With HISS, we obtain for bismuth replacing silicon (Bi(Si)) in beta-trisilicon tetranitride (P6_3/m, hexagonal) (μ_tot(q = 0) = 1 μB, μ_tot(q = -1) = 0 μB, q = 0 in a metastable atomic configuration) (remark: it has rearranged away from the named sites; one charge is never the lowest (negative U); such values missed their lab check) a Franck–Condon relaxation energy in charge state 0 after a vertical transition from charge state -1 of 0.99 eV, a Huang–Rhys factor S for relaxation in charge state 0 from the geometry of charge state -1 of 13, an effective mode energy in charge state 0, one-dimensional 0/-1 configuration coordinate of 69 meV, a Franck–Condon relaxation energy in charge state -1 after a vertical transition from charge state 0 of 1.04 eV, a Huang–Rhys factor S for relaxation in charge state -1 from the geometry of charge state 0 of 12 and an effective mode energy in charge state -1, one-dimensional 0/-1 configuration coordinate of 77 meV. With r2SCAN, we obtain for nitrogen replacing oxygen (N(O)) in InGaZnO4 (indium gallium zinc oxide) (P2/m, monoclinic) (ordered cations, at the O site with nearest neighbours 2 Ga + 2 Zn (d_avg = 2.03 Å), spin moment 1 μB in the 0 charge state and 0 μB in the -1 charge state) (remark: such values missed their lab check) a Franck–Condon relaxation energy in charge state 0 after a vertical transition from charge state -1 of 0.79 eV, a Huang–Rhys factor S for relaxation in charge state 0 from the geometry of charge state -1 of 27, an effective mode energy in charge state 0, one-dimensional 0/-1 configuration coordinate of 23 meV, a Franck–Condon relaxation energy in charge state -1 after a vertical transition from charge state 0 of 0.99 eV, a Huang–Rhys factor S for relaxation in charge state -1 from the geometry of charge state 0 of 29 and an effective mode energy in charge state -1, one-dimensional 0/-1 configuration coordinate of 28 meV.